Calculated properties

Crystal	Symmetry	Case	Functional	Remark	Result
rhombohedral CdMgAl₃GaO₈	R3m, no. 160	-	DFT-LDA	doubtful	hole conductivity effective mass (directional harmonic mean) 1.259 mₑ
orthorhombic HfSnS₄	Imma, no. 74	-	r²SCAN	-	hole conductivity effective mass (directional harmonic mean) 0.738 mₑ
monoclinic InGaAl₂O₆	Cm, no. 8	-	GGA-PBE	doubtful	hole conductivity effective mass (directional harmonic mean) 3.580 mₑ
monoclinic HfSSe	P2₁/m, no. 11	isolated sheet, 1 layer	PBE+D3(BJ)	-	hole conductivity effective mass (directional harmonic mean) 0.208 mₑ
rhombohedral WSSe	R3m, no. 160	isolated sheet, 3 layers	GGA-PBE	-	hole conductivity effective mass (directional harmonic mean) 0.851 mₑ
monoclinic ordered Hf₀.₅Zr₀.₅Se₂	P2₁/m, no. 11	isolated sheet, 1 layer	DFT-LDA	-	hole conductivity effective mass (directional harmonic mean) 0.155 mₑ
trigonal ScAgP₂S₆	P-31c, no. 163	-	r²SCAN	-	hole conductivity effective mass (directional harmonic mean) 1.622 mₑ
monoclinic ordered GaSe₀.₅S₀.₅	C2/m, no. 12	isolated sheet, 1 layer	rev-vdW-DF2	doubtful	hole conductivity effective mass (directional harmonic mean) 2.996 mₑ
Sn2PtSSe5	Cm	sheet, 1 layer	r²SCAN+D3(BJ)	doubtful	hole conductivity effective mass (directional harmonic mean) 0.695 mₑ
monoclinic MgCd₄HgS₆	Cm, no. 8	-	GGA-PBEsol	-	hole conductivity effective mass (directional harmonic mean) 0.346 mₑ
HfGeSi2O8	I-4m2	-	GGA-PBEsol	-	hole conductivity effective mass (directional harmonic mean) 2.066 mₑ
KMg4AsO3	P-6m2	-	GGA-PBE	-	hole conductivity effective mass (directional harmonic mean) 0.818 mₑ
triclinic AlInGa₆P₄As₄	P1, no. 1	-	PBE+D3(BJ)	-	hole conductivity effective mass (directional harmonic mean) 0.142 mₑ; mixing enthalpy with respect to Cm InGa₃P₂As₂ and Cm AlGa₃P₂As₂ 1.117 meV/atom
Li4Sc2BiSbS8	P-1	-	vdW-DF	-	hole conductivity effective mass (directional harmonic mean) 0.578 mₑ; mixing enthalpy with respect to C2/m Li₂ScBiS₄ and C2/m Li₂ScSbS₄ 0.640 meV/atom
monoclinic ScInGe₂O₇	C2, no. 5	-	r²SCAN	-	hole conductivity effective mass (directional harmonic mean) 1.592 mₑ
monoclinic Cd₃HgMgSe₅	Cm, no. 8	-	GLLB-SC	-	hole conductivity effective mass (directional harmonic mean) 0.261 mₑ
monoclinic In₃Se₂S	Cm, no. 8	isolated sheet, 1 layer	PBEsol+D3	doubtful	hole conductivity effective mass (directional harmonic mean) 4.195 mₑ
monoclinic Mg₄Zn₃HgSe₂Te₆	Cm, no. 8	-	GGA-PBE	-	hole conductivity effective mass (directional harmonic mean) 0.544 mₑ; mixing enthalpy with respect to Pmm2 Mg₂Hg₂SeTe₃ and Pmm2 Mg₂Zn₂SeTe₃ 1.107 meV/atom
monoclinic ordered Ga₀.₆Al₀.₄P	Cm, no. 8	-	PBE+D3(BJ)	-	hole conductivity effective mass (directional harmonic mean) 0.265 mₑ
Ba2ZrPbO6	Fm-3m	-	TASK	doubtful	hole conductivity effective mass (directional harmonic mean) 1.327 mₑ
rhombohedral NaLiTaNbS₆	R3, no. 146	-	GGA-PBEsol	doubtful	hole conductivity effective mass (directional harmonic mean) 0.750 mₑ
rhombohedral Al₅PAs₃Sb	R3m, no. 160	-	DFT-LDA	doubtful: the gap is so narrow that the bands may be inverted	hole conductivity effective mass (directional harmonic mean) 0.276 mₑ
rhombohedral zirconium nitride chloride (ZrNCl)	R-3m, no. 166	-	PBE+D3(BJ)	-	hole conductivity effective mass (directional harmonic mean) 0.912 mₑ
monoclinic ordered Al₁.₅In₀.₅O₃	Cm, no. 8	-	GGA-PBE	-	hole conductivity effective mass (directional harmonic mean) 3.089 mₑ; mixing enthalpy with respect to C2/m In₂O₃ and C2/m Al₂O₃ 38.40 meV/atom